Calculations on molybdenum gallium oxide (MoGaO3) [P21/m] with PBEsol (remark: not the ground state) yield a magnetization M of 0.60 μB/atom.
Calculations on CoAu2AgIn intermetallic [P3m1] with LDA (remark: doubtful: it includes the strain energy of another functional's geometry) yield a formation energy of 0.19 eV per atom.